First-principles data

We ran r2SCAN+rVV10 on a single Cu adatom on bare NiSi(010), in the setting Pnma, whose b is the shortest axis (remark: the adatom is metastable, as it's lower once it enters or rearranges the surface; the thin slab distorts; the surface is metastable, as it has a lower form) and found that its distance to the closest Si atom at the energetically most favorable site is 2.28 Å, its vertical adatom height in the most favourable adsorption site, referenced to the clean surface's outermost atom is 0.61 Å, its Bader charge at the lowest-energy site is -0.06 e and its size of the adatom's Hirshfeld spin moment at its lowest-energy binding site is 0.00 μB.
We ran r2SCAN+rVV10 on one Ga atom adsorbed on clean p(2×2)-reconstructed Si(100) with asymmetric dimers and found that its adatom–Si bond length (shortest) at the lowest-barrier diffusion transition state is 2.48 Å, its adatom z coordinate at the saddle point of the easiest hop, with the clean surface's topmost atom at z = 0 is 1.42 Å, its q_Bader(TS), lowest-barrier hop is 0.36 e and its Hirshfeld spin moment (absolute value) of the diffusing adatom at the top of the lowest hopping barrier is 0.12 μB.